Compound  Symmetry  Case  Method  Remark  Result
hafnium oxide  Pca21, No. 29  point defect O_i, net spin moment: 0 μB for charge +2, 1 μB for charge +1, metastable defect configuration for charge +2  DD-r2SCAN  a lower electronic state was found; one charge is never the lowest (negative U); one vibration describes it poorly; such barriers missed their lab check, and real ones can be far lower  classical hole capture barrier at charge +1 from the configuration coordinate diagram 0.42 eV
β-silicon carbide  -  point defect Fe_Si, total magnetic moment 3 μB for q = +1 and 4 μB for q = 0  DFT (r2SCAN)  a lower electronic state was found; from an extrapolated curve; such barriers missed their lab check, and real ones can be far lower  classical barrier for electron capture at charge state +1 (configuration-coordinate diagram) 0.62 eV; classical hole capture barrier at charge 0 from the configuration coordinate diagram 0.08 eV
α-quartz silica  -  F_O–C_Si center, net spin moment: 1 μB for charge 0, 0 μB for charge -1, metastable defect configuration for charge -1  DD-r2SCAN  it has rearranged away from the named sites; such barriers missed their lab check, and real ones can be far lower  classical barrier for electron capture at charge state 0 (configuration-coordinate diagram) 0.00 eV; Marcus barrier for conduction-band electron capture by the 0 charge state 0.00 eV
zinc-blende ZnSe  F-43m, No. 216  point defect Cu_Zn, total magnetic moment 1 μB for q = 0 and 0 μB for q = -1  DD-r2SCAN  from an extrapolated curve; such barriers missed their lab check, and real ones can be far lower  classical hole capture barrier at charge -1 from the configuration coordinate diagram 0.69 eV
HfZrO4  Pc  interstitial N, net spin 1 μB at charge +4 and 0 μB at charge +3, in a metastable form at charge +3  DD-r2SCAN  one charge is never the lowest (negative U); an unsure charge correction; such barriers missed their lab check, and real ones can be far lower  classical barrier for electron capture at charge state +4 (configuration-coordinate diagram) 2.37 eV
wurtzite AlN  P63mc  Ga on Al's site next to a vacancy of N, net spin 1 μB at charge +2 and 0 μB at charge +1  hybrid DFT (HSE06)  such barriers missed their lab check, and real ones can be far lower  classical hole capture barrier at charge +1 from the configuration coordinate diagram 0.01 eV; ΔE_b for h⁺ capture (Marcus), initial charge state +1 0.02 eV
beta-Si3N4  P63/m  Hf on Si's site next to a vacancy of N, on the N site with 3 Si neighbours at a mean 1.74 Å, net spin 0 μB at charge -1 and 1 μB at charge -2, in a metastable form at charge -1  hybrid DFT (HSE06)  such barriers missed their lab check, and real ones can be far lower  classical barrier for electron capture at charge state -1 (configuration-coordinate diagram) 0.12 eV; Marcus barrier for conduction-band electron capture by the -1 charge state 0.11 eV
zinc-blende gallium arsenide  F-43m, No. 216  V_As–Se_As center, total magnetic moment 0 μB for q = +2 and 1 μB for q = +1  DD-r2SCAN  one charge is never the lowest (negative U); the pair isn't bound at some charges; the carrier changes its orbital on the way; one vibration describes it poorly; from an extrapolated curve; such barriers missed their lab check, and real ones can be far lower  classical barrier for electron capture at charge state +2 (configuration-coordinate diagram) 0.04 eV
monoclinic zirconia  P21/c, No. 14  point defect Cd_Zr, total magnetic moment 0 μB for q = 0 and 1 μB for q = -1  DD-r2SCAN  a lower electronic state was found; one charge is never the lowest (negative U); one vibration describes it poorly; from an extrapolated curve; such barriers missed their lab check, and real ones can be far lower  classical barrier for electron capture at charge state 0 (configuration-coordinate diagram) 0.00 eV; Marcus barrier for conduction-band electron capture by the 0 charge state 0.04 eV
zinc-blende Si0.5Ge0.5  F-43m, No. 216  V_Si–B_Si center, chemically ordered alloy, total spin moment of 1 μ_B in the 0 charge state and 2 μ_B in the -1 charge state  hybrid DFT (HSE06)  the spin is unsure; from an extrapolated curve; such barriers missed their lab check, and real ones can be far lower  classical barrier for electron capture at charge state 0 (configuration-coordinate diagram) 0.50 eV
rutile titanium dioxide  P42/mnm, No. 136  point defect Pd_Ti, total magnetic moment 1 μB for q = +1 and 0 μB for q = 0  DD-r2SCAN  the same atoms are lower as another defect; depends on the cell's size; such barriers missed their lab check, and real ones can be far lower  classical barrier for electron capture at charge state +1 (configuration-coordinate diagram) 1.55 eV
β-gallium oxide  -  point defect Au_Ga, 6-fold O-coordinated Ga site, mean distance 2.00 Å, total magnetic moment 1 μB for q = -1 and 0 μB for q = -2  HISS  it has rearranged away from the named sites; one vibration describes it poorly; such barriers missed their lab check, and real ones can be far lower  classical barrier for electron capture at charge state -1 (configuration-coordinate diagram) 0.30 eV; Marcus barrier for conduction-band electron capture by the -1 charge state 0.12 eV
bixbyite indium oxide  -  point defect Se_O, total magnetic moment 0 μB for q = +6 and 1 μB for q = +5  HISS  it has rearranged away from the named sites; one charge is never the lowest (negative U); an unsure charge correction; one vibration describes it poorly; from an extrapolated curve; such barriers missed their lab check, and real ones can be far lower  classical barrier for electron capture at charge state +6 (configuration-coordinate diagram) 0.05 eV; Marcus barrier for conduction-band electron capture by the +6 charge state 0.05 eV
antiferrodistortive strontium titanate  -  point defect Rh_Ti, total magnetic moment 3 μB for q = +2 and 2 μB for q = +1  DFT (r2SCAN)  the carrier changes its orbital on the way; depends on the cell's size; may include a distortion of the host itself; from an extrapolated curve; such barriers missed their lab check, and real ones can be far lower  classical barrier for electron capture at charge state +2 (configuration-coordinate diagram) 0.63 eV; Marcus barrier for conduction-band electron capture by the +2 charge state 0.70 eV; ΔE_b for h⁺ capture (Marcus), initial charge state +1 0.05 eV
B1 magnesium oxide  -  point defect Tc_Mg, total magnetic moment 2 μB for q = +1 and 1 μB for q = 0  HISS  the carrier changes its orbital on the way; from an extrapolated curve; such barriers missed their lab check, and real ones can be far lower  classical barrier for electron capture at charge state +1 (configuration-coordinate diagram) 0.66 eV; classical hole capture barrier at charge 0 from the configuration coordinate diagram 2.30 eV
α-Al2O3  R-3c  interstitial N, net spin 2 μB at charge +1 and 1 μB at charge 0  hybrid DFT (HSE06)  the same atoms are lower as another defect; such barriers missed their lab check, and real ones can be far lower  classical hole capture barrier at charge 0 from the configuration coordinate diagram 0.22 eV; ΔE_b for h⁺ capture (Marcus), initial charge state 0 0.07 eV